DFT results

glassy InGaZnO4, O atom (neighbours Ga at 1.93 Å (which has 6 O), Zn at 1.94 Å (5 O), In at 2.07 Å (5 O)), defect-free, melt-quenched sample 5, broadened by 1 eV, energy scale aligned to the experimental peak of ZnO
functional: r²SCAN with a full core hole
remark: not checked against measurements; a learned potential made the glass
O K-edge absorption cross section at the 1st of 3 peaks: 1.16 Mb
maximum cross-section σ_max of O K-edge absorption peak 2 of 3: 0.71 Mb
O K-edge XAS peak height (absolute cross section, 3rd of 3 peaks): 0.39 Mb